crystal	case	theory	remark	log10(reaction probability per collision from the gas) at 300 °C, site blocking by the layer ignored
reaction Ru(cymene)(tmm)* → Ru(cymene)* + tmm* on Ru(0001) precovered with 5.0 O per nm²	1.59 nm² cell, cymene: p-cymene, tmm: trimethylenemethane	harmonic transition-state theory on r2SCAN+rVV10//rev-vdW-DF2	the same calculation in rev-vdW-DF2 missed its lab check on clean surfaces' barriers; the path may rise further; any barrier to entering the layer is left out; only an estimate, as no saddle converged; may be too fast, as any rise to the separated fragments isn't counted	-1.4